freestanding HfO2 membrane with (001) faces and 6 cation layers, derived from the monoclinic P21/c polymorph, each face with 2 O exchanged for NH per 26 Å² by r²SCAN+rVV10 (remark: not checked against measurements; sensitive to the arrangement of H; the k-mesh can miss a band edge) => electron affinity measured from the bulk EC to the mean of the two surface vacuum levels 1.27 eV
a free-standing (001) film of 8 cation layers cut from tetragonal (P42/nmc) Hf0.5Zr0.5O2, indexed on a 3.6 × 3.6 × 5.2 Å cell, Hf and Zr in alternate planes, bare by HSE06 on r²SCAN+rVV10 geometries (remark: not checked against measurements; the k-mesh can miss a band edge) => electron affinity measured from the bulk EC to the mean of the two surface vacuum levels 3.04 eV
freestanding ZrO2 membrane with (110) faces and 8 cation layers, derived from the monoclinic P21/c polymorph, 1 HCl adsorbed on each surface per 39 Å² cell by one-shot HSE06 on r²SCAN+rVV10 orbitals and geometries (remark: not checked against measurements; sensitive to the arrangement of H; the k-mesh can miss a band edge) => electron affinity measured from the bulk EC to the mean of the two surface vacuum levels 3.56 eV
8-cation-layer unsupported (100) slab of anatase TiO2 (space group I41/amd), 2×1 cell, with 4 × (O replaced by 2 F) on each face per 72 Å² cell by one-shot HSE06 on r²SCAN+rVV10 orbitals and geometries (remark: not checked against measurements; one-shot gaps come out too wide in this compound; the k-mesh can miss a band edge) => electron affinity measured from the bulk EC to the mean of the two surface vacuum levels 6.34 eV